Computed values

In2GaAlP4 in Pm | DFT (PBEsol) | volume: 22.8 Å³ per atom
CoNi in #123, (110) slab, 3.5 Å film | LDA (VWN) (remark: doubtful: it includes the strain energy of another functional's geometry) | surface energy: 3.00 J/m²
YNi4B in #191 | TPSS | density of states within about 0.4 eV of the Fermi level: 0.552 states/eV per atom
wurtzite aluminum arsenide, O(As) defect, 1 in 24 | DFT (PBEsol) | lattice constant a: 3.969 Å | lattice constant c: 6.521 Å | mean distance from the doped site to its 4 nearest neighbours: 2.074 Å | change in volume per atom: -2.589 %
Li4NCl in #166, (11-20) slab, 7.2 Å film | HSE06@PBE | electron affinity: 1.81 eV
Sc2InN3 in #11 | RPBE (remark: doubtful: it includes the strain energy of another functional's geometry) | formation energy: -0.95 eV per atom
ordered In0.5Ga0.5AlO3 in #146, Zn(Al) defect (site 2 of 2), 1 in 8 | PBE+D3(BJ) (remark: doubtful: it includes the strain energy of another functional's geometry) | substitution energy: 5.90 eV
orthorhombic chromium(II) iodide, sheet, 4 layers | HSE06 hybrid DFT | largest spin moment on one atom: 3.831 μB